Calculated properties

RbLaPtO3 (space group C2/m) was studied in r2SCAN meta-GGA, where its shortest Pt–O distance equals 2.01 Å, its shortest La–O distance equals 2.39 Å and its shortest Rb–O distance equals 2.82 Å. RbNpPo2 (space group R-3m) was studied in r2SCAN+rVV10, where its shortest Np–Po distance equals 3.26 Å and its shortest Rb–Po distance equals 3.70 Å. Within r2SCAN meta-GGA, Ti2VIr (space group P42/mmc) is found to have a smallest vanadium–vanadium separation d_min of 2.41 Å, a smallest titanium–titanium separation d_min of 2.46 Å and a shortest Ti–Ir distance of 2.71 Å. Within r2SCAN meta-GGA, BaGa5 (space group P6/mmm) is found to have a smallest gallium–gallium separation d_min of 2.65 Å and a shortest Ba–Ga distance of 3.53 Å. Within r2SCAN meta-GGA, Sc12TiAl3 (space group P4/mmm) is found to have a smallest scandium–scandium separation d_min of 3.12 Å, a shortest Sc–Al distance of 3.14 Å and a shortest Sc–Ti distance of 3.14 Å. Within r2SCAN meta-GGA, Ca6AgAl (space group I4/mmm) is found to have a shortest Ca–Ag distance of 3.22 Å, a shortest Ca–Al distance of 3.22 Å and a smallest calcium–calcium separation d_min of 3.51 Å. Within r2SCAN meta-GGA, Sc3Al2Ge4 (space group C2/m) is found to have a shortest Al–Ge distance of 2.53 Å and a shortest Sc–Ge distance of 2.77 Å. Cs3Sc3ZrTe8 (space group R-3m) was studied in r2SCAN+rVV10, where its shortest Sc–Te distance equals 2.93 Å, its shortest Zr–Te distance equals 2.94 Å and its shortest Cs–Te distance equals 3.75 Å. Within r2SCAN meta-GGA, V2CrPd9 (space group P4/mmm) is found to have a shortest V–Pd distance of 2.69 Å, a smallest palladium–palladium separation d_min of 2.73 Å and a shortest Cr–Pd distance of 2.74 Å. Within r2SCAN+U+rVV10, NaBiMn2Cl8 (space group P2/m) is found to have a shortest Mn–Cl distance of 2.49 Å, a shortest Bi–Cl distance of 2.70 Å and a shortest Na–Cl distance of 2.71 Å. Mg2NiPd (space group P4/mmm) was studied in r2SCAN meta-GGA, where its shortest Mg–Ni distance equals 2.68 Å and its shortest Mg–Pd distance equals 2.68 Å. Within r2SCAN meta-GGA, Mg2VNi3Bi3 (space group Cc) is found to have a shortest V–Ni distance of 2.49 Å, a shortest Ni–Bi distance of 2.59 Å and a shortest Mg–Ni distance of 2.68 Å. K2MnI5 (space group I4mm) was studied in r2SCAN+U+rVV10, where its shortest Mn–I distance equals 2.70 Å and its shortest K–I distance equals 3.78 Å. LiCu3MnTe4 (space group P-43m) was studied in r2SCAN meta-GGA, where its shortest Mn–Te distance equals 2.61 Å, its shortest Cu–Te distance equals 2.62 Å and its shortest Li–Te distance equals 2.65 Å. MnSb4Se7 (space group C2/m) was studied in r2SCAN+rVV10, where its shortest Mn–Se distance equals 2.58 Å and its shortest Sb–Se distance equals 2.63 Å. W4Rh5Zn (space group P4/mmm) was studied in r2SCAN meta-GGA, where its shortest Rh–Zn distance equals 2.64 Å and its shortest W–Rh distance equals 2.68 Å. Within r2SCAN meta-GGA, CoNi3Zn (space group P21/m) is found to have a shortest Co–Ni distance of 2.41 Å, a smallest nickel–nickel separation d_min of 2.44 Å and a shortest Ni–Zn distance of 2.46 Å. MnGa2AsO8 (space group Cmmm) was studied in r2SCAN+U, where its shortest As–O distance equals 1.82 Å, its shortest Mn–O distance equals 1.85 Å and its shortest Ga–O distance equals 1.92 Å. Ta3MnAl2C (space group Fd-3m) was studied in r2SCAN meta-GGA, where its shortest Ta–C distance equals 2.20 Å and its shortest Mn–Al distance equals 2.53 Å. La4IrSeS2 (space group P2/m) was studied in r2SCAN+rVV10, where its shortest La–Ir distance equals 2.85 Å, its shortest La–S distance equals 2.92 Å and its shortest La–Se distance equals 3.01 Å. Au6GaGe2 (space group C2/m) was studied in r2SCAN meta-GGA, where its shortest Au–Ge distance equals 2.59 Å and its shortest Au–Ga distance equals 2.62 Å. Within r2SCAN meta-GGA, Pd3Pt2Au (space group P4/mmm) is found to have a shortest Pd–Pt distance of 2.76 Å and a smallest gold–gold separation d_min of 2.79 Å. Within r2SCAN meta-GGA, Ba2Pd3ZnGa4 (space group P-4m2) is found to have a shortest Pd–Ga distance of 2.59 Å, a shortest Zn–Ga distance of 2.59 Å and a shortest Ba–Pd distance of 3.45 Å. Within r2SCAN+rVV10, C9H15NO4 (space group P-1) is found to have a shortest H–N distance of 1.03 Å, a shortest C–H distance of 1.09 Å, a shortest C–O distance of 1.23 Å and a smallest carbon–carbon separation d_min of 1.40 Å. Sc6ZnIn5 (space group Cmmm) was studied in r2SCAN meta-GGA, where its shortest Sc–In distance equals 3.03 Å and its shortest Sc–Zn distance equals 3.05 Å. Within r2SCAN+rVV10, NaVTe2 (space group C2/m) is found to have a shortest V–Te distance of 2.78 Å and a shortest Na–Te distance of 3.17 Å. Within r2SCAN meta-GGA, Ba5Y8Zn4O21 (space group I4/m) is found to have a shortest Zn–O distance of 1.97 Å, a shortest Y–O distance of 2.28 Å and a shortest Ba–O distance of 2.65 Å. Within r2SCAN+U+rVV10, C4H8CoO7 (space group P-1) is found to have a shortest H–O distance of 0.97 Å, a shortest H–C distance of 1.08 Å, a shortest C–O distance of 1.26 Å and a shortest Co–O distance of 2.04 Å. Within r2SCAN+rVV10, Cs3Pb2Cl9 (space group P-3m1) is found to have a shortest Pb–Cl distance of 2.58 Å and a shortest Cs–Cl distance of 3.68 Å. Y6C2O2N (space group C2/m) was studied in r2SCAN meta-GGA, where its shortest Y–N distance equals 2.36 Å, its shortest Y–C distance equals 2.40 Å and its shortest Y–O distance equals 2.48 Å. BaPt2Sb2 (space group P4/nmm) was studied in r2SCAN meta-GGA, where its shortest Pt–Sb distance equals 2.71 Å and its shortest Ba–Pt distance equals 3.53 Å. Within r2SCAN+rVV10, LiCdScBr6 (space group P-31c) is found to have a shortest Sc–Br distance of 2.65 Å, a shortest Cd–Br distance of 2.76 Å and a shortest Li–Br distance of 2.78 Å.